At the DFT-PBEsol level, the band of the N-H stretch of NH bonded to Hf and N (one mode per cell) at the reacting site after the step O-HfCl3* + Me2NNH2 → O-HfCl2(NHNMe2)* + HCl (earlier: HfCl4 binds at O-H and loses Cl as HCl) on α-cristobalite SiO2(101) with 4.9 single silanols per nm² (1.6 nm² cell) (remark: not checked against measurements; the product may have lower forms; rough, from few k-points) shows an in-plane IR intensity per cell (x + y) of 6.8 km/mol. According to DFT-PBEsol, the band of the skeletal bend at CH bonded to two C and Si (mixed with the Si-C stretch of CH bonded to two C and Si; bend of CH bonded to two C; the lower in wavenumber of 2 such; one mode per cell) at the reacting site after the step Si-H* + CoCp2 → Si-C5H5* + CoH(C5H5) on H-passivated Si(100)-2×1 surface made up of H–Si–Si–H dimers (1.2 nm² supercell) (remark: not checked against measurements; the product may have lower forms) has an IR intensity per cell from the dynamic dipole normal to the surface of 22 km/mol. At the DFT-PBEsol level, the band of the skeletal bend at CH bonded to two C and two Mo (one mode per cell) at the reacting site after the step Pt(MeCp)Me3 → Pt(MeCp)Me2* + Me* on bare Mo(110) (1.1 nm² cell) (remark: not checked against measurements; other bonds also changed, which the equation doesn't show; the product may have lower forms) shows an IR intensity per cell from the dynamic dipole normal to the surface of 0.0 km/mol. According to DFT-PBEsol, the band of the antisymmetric deformation of CH3 bonded to Si (mixed with the umbrella of CH3 bonded to N; 5 modes per cell) at the reacting site after the step SiMe3(NMe2) → SiMe3* + NMe2* on adsorbate-free β-Si$_3$N$_4$(0001) surface (1.5 nm² supercell) (remark: not checked against measurements; the product may have lower forms; rough, from few k-points) has an in-plane IR intensity per cell (x + y) of 43 km/mol.